DFT results

r²SCAN+rVV10 gives F adsorbed on clean W(110), coverage 4.7 nm⁻² (simulation cell with a 0.85 nm² cross-section parallel to the surface) (remark: from a provisional projection) a mean ICOHP of the intact back bonds to W before the modification (surface W bonded to 1 F of the added atoms) of -2.60 eV and a mean ICOHP of the intact back bonds to W after the modification (surface W bonded to 1 F of the added atoms) of -2.46 eV.